First-principles data

ZrSi2 (C2/c)
functional: PW91
electronic DOS in a window of about ±0.4 eV centered on the Fermi energy: 0.251 states/eV per atom